First-principles data

r2SCAN predicts that a two-dimensional (2D) nanosheet of MoTe$_4$Br (uniaxial ΔL/L$_0$ = +1% along the in-plane direction orthogonal to a shortest lattice vector) has a CBM depth below vacuum of 4.0 eV.
PBEsol gives a two-dimensional (2D) nanosheet of HfSn$_3$S$_8$ (+2% equibiaxial in-plane strain) a CBM depth below vacuum of 6.0 eV.
PBEsol predicts that a sheet of Sb2Se2Te (-0.8% biaxial strain in its plane) (remark: doubtful) has a CBM depth below vacuum of 4.6 eV.
PBEsol gives a sheet of Sb2O2ClBr (+2.4% uniaxial strain in its plane, at right angles to a shortest lattice vector) a CBM depth below vacuum of 5.0 eV.